Computed values

compound  space group  method  mean distance from the Ba site to its 8 nearest neighbours [Å]
monoclinic Ba2O6PbZr  #12  r2SCAN meta-GGA  2.927